Simulation summary

Compound, Case, Method, Remark, ⟨Z*aa⟩ of Sc [e], Mean Sc BEC along b [e], Born effective charge along c averaged over all Sc ions [e], ⟨Z*aa⟩ of O [e], Mean O BEC along b [e], Born effective charge along c averaged over all O ions [e]
"(Sc, F) co-substituted perovskite BaZrO₃ (1 Sc on Zr sites and 1 F on O sites per 8 formula units)", "lowest in energy of the configurations tested, no applied stress, space group Pm, referred to pseudocubic axes a ≤ b ≤ c", PBEsol on r²SCAN+rVV10 geometries, not checked against measurements; its symmetry isn't settled, 4.85, 4.85, 3.75, -2.93, -2.94, -2.81